{"formula": "Fr2CuAgO4", "sg": "Amm2", "xc": "DFT-PBEsol", "bulk modulus B [GPa]": 31}
{"formula": "intermetallic WRh₃", "sg": "I4/mmm, no. 139", "case": "at p = 5 GPa", "xc": "DFT-HSE06", "density of states within about 0.2 eV of the Fermi energy [states/eV per atom]": 0.783, "average band velocity magnitude at EF [10⁵ m/s]": 3.776}
{"formula": "MgCu4Sn-type MgYNi₄", "xc": "mBEEF", "volume per atom [Å³ per atom]": 13.9}
{"formula": "intermetallic Na₂Cs", "sg": "P6₃/mmc, no. 194", "xc": "DFT-r2SCAN", "density of states within about 0.4 eV of the Fermi energy [states/eV per atom]": 0.615}
{"formula": "ordered FeSn₁.₅Si₀.₅", "sg": "I4mm, no. 107", "xc": "LAK", "remark": "doubtful: it includes the strain energy of another functional's geometry", "FeSi₂–FeSn₂ mixing energy (P4/mmm endmembers as reference) [meV atom⁻¹]": 110.9}
{"formula": "cesium zinc phosphide (CsZn₄P₃)", "sg": "P4/mmm, no. 123", "case": "uniaxially strained by +2.4% along [001], zero transverse strain", "xc": "DFT-r2SCAN", "strain energy per atom [meV atom⁻¹]": 1.957, "longitudinal stress in uniaxial tension (+) or compression (−) [GPa]": 1.422}
{"formula": "strontium lead fluoride (SrPbF₆)", "sg": "R-3, no. 148", "case": "[1-100], [11-20] shear strain component = +4.5%", "xc": "DFT-PBEsol", "strain energy per atom [meV atom⁻¹]": 1.417, "shear stress component [GPa]": 0.473}
{"formula": "calcium bismuth tin oxide (CaBi₂SnO₆)", "sg": "R3, no. 146", "xc": "HSE12", "calculated smallest direct gap [eV]": 4.805, "VRH shear modulus G [GPa]": 31.29, "aggregate Young's modulus Y (VRH) [GPa]": 79.52, "C11 [GPa]": 142.1, "C12 [GPa]": 79.78, "C13 [GPa]": 12.93}
{"formula": "ordered Cs₀.₅Rb₀.₅ZnP", "sg": "P-3m1, no. 164", "xc": "DFT-PBEsol", "lowest Γ-point phonon frequency excluding acoustic modes (imaginary reported as negative) [1/cm]": 47.80}
{"formula": "SrCaN12", "sg": "F222", "xc": "rev-vdW-DF2", "ΔHf [eV per atom]": -0.25}
{"formula": "MnCo2In3", "sg": "Cmmm", "xc": "DFT (LDA)", "remark": "doubtful: it includes the strain energy of another functional's geometry", "ΔHf [eV per atom]": 0.12}
{"formula": "In₄NAs₃", "sg": "Pmm2, no. 25", "xc": "DFT-HSE06", "calculated VBM–CBM gap [eV]": 0.00}
{"formula": "Mo₃S₅Te", "sg": "P31m, no. 157", "xc": "DFT (LDA)", "calculated smallest direct gap [eV]": 0.345}
{"formula": "KHCl₂", "sg": "R-3m, no. 166", "case": "in the TlHCl₂ lattice", "xc": "HSE06+BSE", "Eb^exc of the direct-exciton ground state [eV]": 1.516, "lowest optically allowed excitonic transition energy [eV]": 5.026, "BSE refractive index at 589 nm": 1.634}
{"formula": "titanium carbide (Ti₃C₂)", "sg": "R-3c, no. 167", "xc": "DFT-r2SCAN", "ΔHf [eV per atom]": -0.82}
{"formula": "scandium zinc silicide (Sc₄Zn₃Si)", "sg": "R-3m, no. 166", "xc": "BLYP", "calculated VBM–CBM gap [eV]": 0.00}